Calculated properties

Calculations on a Co(i) center in wurtzite aluminium nitride (charge state -1, free-carrier scattering neglected, directionally averaged) with HSE06 (partly with r2SCAN force constants) + T-matrix and Boltzmann transport (remark: the same calculation in r2SCAN missed its lab check on dopants that give free carriers; the defect's scattering is probably a little low; from a small supercell, whose images affect the defect strongly) yield a threshold defect concentration (lowering the lattice thermal conductivity at 300 K by 10%) of 3.9e+18 cm⁻³ and a threshold defect concentration (lowering the lattice thermal conductivity at 300 K by 50%) of 5.9e+19 cm⁻³.